Computed values

r2SCAN gives Pd2Ir4Na3B6 [C222] a density of 8.73 g/cm³, an energy above competing phases of 6 meV/atom, a cohesive energy of 5.49 eV/atom and a states at Fermi level of 0.22 per eV per atom.

r2SCAN predicts that Os3As2P4 [P2/m] has a theoretical band gap of 0.86 eV.